Calculated properties

[DFT-r2SCAN] cubic CrH6Rb3 (Fm-3m, no. 225): mean Bader basin volume (Rb) = 28.0 Å³, mean Bader basin volume (Cr) = 11.5 Å³, mean Bader basin volume (H) = 12.7 Å³
[DFT-r2SCAN] cubic CrGe (P2_13, no. 198): mean Bader basin volume (Cr) = 11.8 Å³, mean Bader basin volume (Ge) = 17.5 Å³
[r²SCAN+U] monoclinic Ni2O5S (C2/m, no. 12): mean Bader basin volume (Ni) = 10.1 Å³, mean Bader basin volume (S) = 3.5 Å³, mean Bader basin volume (O) = 14.3 Å³
[DFT-r2SCAN] tetragonal CCoMgY2 (P4/mmm, no. 123): mean Bader basin volume (Y) = 18.1 Å³, mean Bader basin volume (Mg) = 23.4 Å³, mean Bader basin volume (Co) = 21.4 Å³, mean Bader basin volume (C) = 14.5 Å³
[r²SCAN+rVV10] orthorhombic Ba2Bi3Mg (Pnma, no. 62): mean Bader basin volume (Ba) = 30.2 Å³, mean Bader basin volume (Mg) = 9.3 Å³, mean Bader basin volume (Bi) = 50.0 Å³
[DFT-r2SCAN] cubic EuO3Ti (Pm-3m, no. 221): mean Bader basin volume (Eu) = 16.6 Å³, mean Bader basin volume (Ti) = 6.7 Å³, mean Bader basin volume (O) = 12.0 Å³
[DFT-r2SCAN] triclinic Li4O18P6Sn (P1, no. 1): mean Bader basin volume (Li) = 3.5 Å³, mean Bader basin volume (Sn) = 20.5 Å³, mean Bader basin volume (P) = 2.9 Å³, mean Bader basin volume (O) = 15.9 Å³
[DFT-r2SCAN] ScPd15Zn4 (P4/mmm): mean Bader basin volume (Sc) = 9.7 Å³, mean Bader basin volume (Pd) = 16.0 Å³, mean Bader basin volume (Zn) = 11.2 Å³